First-principles data

We ran r2SCAN on cubic TaMn2 (No. 227) and found that its DOS at E_F is 0.87 per eV per atom.

We ran r2SCAN on La2Ag5Al5 (Pmmm) and found that its ħω_p is 4.41 eV, its v_F,rms is 6.81 ×10⁵ m/s, its product of resistivity and mean free path is 18.0 ×10⁻¹⁶ Ω m², its smallest intraband plasma frequency is 4.05 eV, its largest principal plasma frequency is 4.59 eV and its resistivity × MFP along the best axis is 16.3 ×10⁻¹⁶ Ω m².